Simulation summary

HSE06 hybrid DFT gives a Si dangling bond (backed by two O and one Si) with added Br near the interface of SiO2 on Si0.75Ge0.25(110) strained to Si (1.4 Å into the amorphous SiO2 from interface 1) (remark: one site in one model; the site was built around H, so may be tight; a lower structure may be missing; not checked against measurements) a binding energy of Br relative to a free Br atom (positive if bound), charge state 0 before and after binding of 3.14 eV, a binding energy relative to an isolated Br atom (positive if bound) with the Fermi level at the valence band maximum of Si0.75Ge0.25 of 2.79 eV, a Br binding energy Eb (free-atom reference, positive if bound, EF at Si0.75Ge0.25 midgap) of 3.14 eV and an energy gain on capture of a neutral Br atom from vacuum (Fermi level at the Si0.75Ge0.25 conduction-band minimum, positive if exothermic) of 3.14 eV.